When P63/mmc BN(0001) on monolayer MoSe2 is calculated with r2SCAN+rVV10 (remark: this method missed its lab check), the out-of-plane static permittivity of the film's bulk crystal is 3.34 and the surface-normal component of the film material's bulk electronic dielectric tensor is 2.77.